Computed values

We ran rev-vdW-DF2 on CpH on the Al/Ir-terminated IrAl(110) surface (remark: this method missed its lab check on binding energies) and found that its harmonic Gibbs free energy of adsorption at 10 Pa and 200 °C is -0.65 eV, its harmonic Gibbs free energy of adsorption at 10 Pa and 300 °C is -0.36 eV and its harmonic Gibbs free energy of adsorption at 10 Pa and 400 °C is -0.07 eV.

When the reaction Ru(C2H5)Cp(CO)2* → Ru(CH3CH)Cp(CO)2* + H* on Ru(0001) precovered with 1.3 (Cp) per nm² (slab cell with a surface area of 1.59 nm²) is calculated with r2SCAN+rVV10//rev-vdW-DF2 (remark: the same calculation in rev-vdW-DF2 missed its lab check on clean surfaces' barriers), the activation energy from the adsorbed reactant is 0.26 eV, the apparent activation energy relative to the gas-phase reactant is -2.97 eV and the ΔΔE_TS (covered − clean, each vs. gas phase) is 0.09 eV.

When the reaction Mg* + SiF4(g) → [1 Si in Mg's place, with 2 F adsorbed]* + MgF2(g) at a top Mg atom (originally bonded to 5 O) on bare MgO(100) (1.41 nm² cell) is calculated with rev-vdW-DF2//r2SCAN+rVV10 (remark: not checked against measurements), the reaction energy for the conversion step is 2.17 eV.

When the reaction O-H* + Ru(EtCp)2 → O-Ru(EtCp)* + EtCpH (Ru(EtCp)2 = bis(ethylcyclopentadienyl)ruthenium) at a full inhibitor layer of butylphosphonic acid (bound by BuPO3H2 + OH* → PC4H10O3* + H2O; 3.4 per nm²) on amorphous SiO₂ with 4.1 OH/nm² (A = 1.45 nm², P = 10 Pa) is calculated with transition-state theory on rev-vdW-DF2//r2SCAN+rVV10 (remark: not checked against measurements; from a constrained structure, not a true saddle; one patch of a glass that a learned potential made; the slab has a lower form; with estimated vibrations), the lg(k/s⁻¹) for the reaction starting from the adsorbed state, 250 °C is -64.3.

We ran transition-state theory on ωB97M-V//r2SCAN+rVV10 on the reaction O-[C4H12NSi]* + Hf(NMe2)4 → O-Hf(NMe2)3* + [C4H12NSi]NMe2 (Hf(NMe2)4 = tetrakis(dimethylamido)hafnium) at a full inhibitor layer of bis(dimethylamino)dimethylsilane (bound by SiMe2(NMe2)2 + H* → SiC4H12N* + C2H7N; 1.7 per nm²) on amorphous HfO2 with 6.7 OH per nm² (1.19 nm² cell, gas at 10 Pa) (remark: not checked against measurements; a higher saddle may lie on the way; an unconfirmed saddle; one patch of a glass that a learned potential made; other bonds change too; with estimated vibrations) and found that its lg(k/s⁻¹) for the reaction starting from the adsorbed state, 250 °C is -9.8.

When an In atom (bonded to 6 O; 3.89 Å from the defect) at an O vacancy holding two H (charge 0; as two H on metals; the missing O was bonded to 1 In and 2 Ga; nearest metals Ga at 2.0 Å, Ga at 2.0 Å, In at 2.4 Å, Zn at 2.9 Å and Zn at 3.0 Å) in InGaZnO₄ in the amorphous phase is calculated with r²SCAN (remark: such values missed their lab check, which had only other elements; a learned potential made the glass), the quadrupole coupling constant C_Q of ¹¹⁵In is -142 MHz and the quadrupolar asymmetry is 0.87.

When *HCO → *CO + *H on C54-TiSi₂(111) (Si-terminated) is calculated with optB88-vdW//rev-vdW-DF2 (remark: the same calculation in rev-vdW-DF2 missed its lab check; no saddle was found on the path), the maximum energy along the proposed reaction path, relative to the adsorbed reactant is 0.77 eV.

We ran HISS on the point defect Ruᵢ in alpha-Al₂O₃ [R-3c] (overall spin moment 1 μB when the defect charge is +1, 2 μB when it is 0) (remark: the spin is unsure; such values missed their lab check) and found that its PL band width W(0 K) for hole capture by the 0 state is 0.78 eV.